Calculated properties

monoclinic C<sub>4</sub>HfNb<sub>2</sub>Ta (space group No. 12) by PBEsol -> ΔE<sub>f</sub> -0.76 eV atom⁻¹
tetragonal HgLuV (space group No. 107) by PBEsol (remark: not the ground state) -> ΔE<sub>f</sub> 0.10 eV atom⁻¹
tetragonal O<sub>3</sub>SrZr by PBEsol (remark: doubtful: it includes the strain energy of another functional's geometry) -> ΔE<sub>f</sub> -3.51 eV atom⁻¹; vs observed: O3SrZr (Pnma): formation enthalpy -1778.2 kJ/mol, or -3.686 eV/atom (298 K)
triclinic As<sub>2</sub>In<sub>4</sub>NP (space group No. 1), P1 configuration, 50% heteroatomic pairs by PET-OMat-S (machine-learned potential) -> ΔE<sub>f</sub> -0.06 eV atom⁻¹
trigonal Cl<sub>6</sub>SiZn (space group No. 143) by AM05 (remark: doubtful: it includes the strain energy of another functional's geometry) -> ΔE<sub>f</sub> -0.97 eV atom⁻¹
hexagonal ordered NaMg<sub>0.5</sub>Zn<sub>0.5</sub> (space group No. 194) by LDA -> ΔE<sub>f</sub> 0.10 eV atom⁻¹
Pb3ZrHf2O9 (space group Cmmm) by PBEsol -> ΔE<sub>f</sub> -2.60 eV atom⁻¹
NiAs-type MoN (space group No. 194) by LDA (remark: doubtful: it includes the strain energy of another functional's geometry) -> ΔE<sub>f</sub> -0.84 eV atom⁻¹; vs observed: MoN (phase not stated): formation enthalpy -70 kJ/mol
NbWS4, sheet by PBEsol -> ΔE<sub>f</sub> -1.00 eV atom⁻¹
tetragonal CaO<sub>6</sub>SnZr<sub>2</sub> (space group No. 123) by SCAN (remark: doubtful: it includes the strain energy of another functional's geometry) -> ΔE<sub>f</sub> -3.01 eV atom⁻¹
NbTiN2 (space group C2) by PET-OMat-S (machine-learned potential) -> ΔE<sub>f</sub> -1.36 eV atom⁻¹
PbSnBr6 (space group P312) by LDA -> ΔE<sub>f</sub> -1.02 eV atom⁻¹